PdCu$_2$Se$_4$ (Imma, No. 74), neutral Se vacancy (next to 3 Cu and 1 Pd), 28-site supercell, all Δμ = 0 relative to the elemental phases by PET-OMAD-S (machine-learned potential) -> formation energy 0.95 eV
Mg$_4$SnSe$_2$STe$_2$ (Pm, No. 6) by DFT (r2SCAN) -> hole mass (harmonic mean over directions) 0.633 m_e, median energy of the optical transitions 4.372 eV, energy of mixing from Mg4SnS3Te2 and Mg4SnSe3Te2 in the R3m structure 3.827 meV/atom
V$_3$Al$_2$C (P4$_1$32, No. 213) by DFT-PBEsol -> Poisson's ratio (Hill average) 0.235
CoAuSn$_4$(1 0 1) surface (P4/mmm, No. 123), 14.8 Å slab by DFT (r2SCAN) -> calculated band gap 0.00 eV
ZrNbNiSi2 (C2/m), (001) surface, 8.2 Å film by DFT-PBEsol -> work function 3.51 eV
Ba$_4$Se$_2$IBr (P2/m, No. 10) by hybrid DFT (HSE06) -> density of states within about 0.4 eV of the Fermi level 0.417 states/eV per atom
NiCo$_3$ (Pm$\bar{3}$m, No. 221) by DFT (LDA) -> magnetic moment 1.37 μB/atom
CsInBiH (P3m1), (11-20) surface, 4.8 Å film by AM05 -> calculated smallest direct gap 1.311 eV
silver permanganate (AgMnO$_4$) (P2$_1$/c, No. 14), (0 1 0)-oriented surface, 8.3 Å slab by DFT-PBEsol -> electron affinity 5.57 eV
LaNi$_2$Al$_3$ (P6/mmm, No. 191) by DFT-PBEsol -> density of states within about 0.4 eV of the Fermi level 0.643 states/eV per atom
LaPdIn$_2$(0 0 1) surface (Cmcm, No. 63), 14.9 Å slab by r2SCAN+D3(BJ)+SOC -> density of states within about 0.2 eV of the Fermi level 0.545 states/eV per atom
K$_2$Na$_2$Ag$_2$SbBi (Pm, No. 6) by hybrid DFT (HSE06) -> volume 31.8 Å³/atom
Ag4TeO4S (P213) by SevenNet-l3i5+D3(BJ) (machine-learned potential) -> formation energy -0.68 eV/atom
TaTi3Mo2 (P4/mmm) by DFT-PBEsol -> density of states within about 0.4 eV of the Fermi level 1.436 states/eV per atom, shear modulus (Hill average) 37.50 GPa, Young's modulus (Hill average) 104.5 GPa, elastic constant C11 261.7 GPa, elastic constant C12 121.5 GPa, elastic constant C13 122.1 GPa
RbAgI$_2$(1 0 0) surface (I$\bar{4}$m2, No. 119), 4.5 Å slab by hybrid DFT (HSE06) -> electron affinity 2.45 eV
BaFeRhP$_2$(1 0 0) surface (I$\bar{4}$m2, No. 119), 3.8 Å slab by DFT-PBEsol (remark: doubtful) -> magnetic moment 0.39 μB/atom
WSSe (Pnnm, No. 58), two-dimensional crystal, 3 monolayers by r2SCAN+D3(BJ) -> hole mass (harmonic mean over directions) 0.848 m_e
tetragonal B2CuRh5Sc2 (P4/mbm, no. 127), Ni replacing Cu, 1 in 4 by HSE12s -> density of states within about 0.4 eV of the Fermi level 0.346 states/eV per atom
Fe$_4$Co$_3$(0001) surface (R$\bar{3}$m, No. 166), 17.0 Å slab by v2-sregTM -> largest spin moment on one atom 3.072 μB
AuCuInSn3 (P3m1), neutral Au vacancy (next to 1 Au, 1 In and 6 Sn), 36-atom cell by vdW-DF3-opt2 -> density of states within about 0.4 eV of the Fermi level 0.420 states/eV per atom
InAl3As2Sb2 (P-4m2), neutral Al vacancy (next to 2 As and 2 Sb), 32-atom cell, from the pure elements by DFT (LDA) (remark: doubtful: it includes the strain energy of another functional's geometry) -> formation energy 3.24 eV
PtCuAl (P$\bar{3}$m1, No. 164), Ni-on-Pt substitution, substitution level 1/12 by DFT (r2SCAN) -> substitution energy 0.97 eV
La$_3$Pt$_4$Ge$_2$(0 0 1) surface (C2/m, No. 12), 16.5 Å slab by r2SCAN+SOC (remark: doubtful: it includes the strain energy of another functional's geometry) -> surface energy 0.91 J/m2
La$_2$NiZnO$_6$ (C2/m, No. 12) by PBEsol+DMFT -> largest lasting moment of a d shell in the paramagnet 0.000 μB, largest instantaneous moment of a d shell 1.189 μB
dihafnium silicide (Hf$_2$Si) (I4/mcm, No. 140), Na-on-Si substitution, substitution level 1/8 by r2SCAN+SOC -> density of states within about 0.4 eV of the Fermi level 0.495 states/eV per atom
Sc$_2$SbS (R3m, No. 160) by PET-OMAD-S (machine-learned potential) -> lowest optical phonon at the zone centre (negative if imaginary) 134.9 cm⁻¹
Ca2HfZrSb4 (P2/m), neutral Sb-on-Hf antisite, 32-atom cell, from the pure elements by hybrid DFT (HSE06) (remark: doubtful: it includes the strain energy of another functional's geometry) -> formation energy 2.40 eV
In$_4$AlN$_5$ (I$\bar{4}$m2, No. 119) by PBEsol+D3(BJ) (remark: doubtful: it includes the strain energy of another functional's geometry) -> formation energy -0.33 eV/atom
YbVO4 (I41/amd), (110) surface, 7.4 Å film by DFT (r2SCAN) (remark: 4f levels left out; 4f moments left out) -> largest spin moment on one atom 0.000 μB
Sr$_2$Lu$_2$CP$_2$ (P$\bar{6}$m2, No. 187), -0.75% biaxial strain in the (0001) plane, indexed on the ordered cell by r2SCAN+rVV10 -> density of states within about 0.4 eV of the Fermi level 0.218 states/eV per atom
InGa$_2$N$_2$As(11$\bar{2}$0) surface (P3m1, No. 156), 3.6 Å slab by DFT (r2SCAN) -> mean distance to the nearest neighbour 1.970 Å, distance between the film's outermost nuclei 3.085 Å, shortest distance between two atoms 1.841 Å
copper bismuth oxide (Bi$_2$CuO$_4$) (P4/ncc, No. 130), Zn-on-Bi substitution, substitution level 1/8 by DFT (r2SCAN) (remark: not the ground state) -> lattice constant a 8.387 Å, lattice constant c 5.825 Å, mean distance from the doped site to its 4 nearest neighbours 2.024 Å, change in volume per atom -3.025 %